{"formula": "Ti3Sn", "sg": "Pm-3m", "case": "Ga substituting for Sn, 1 in 8", "xc": "HSE06", "average DOS within approximately ±0.4 eV of the Fermi level [states/eV per atom]": 0.899}
{"formula": "WMo2STeSe4", "sg": "Cm", "xc": "r²SCAN+rVV10", "remark": "doubtful", "me* [m₀]": 0.61}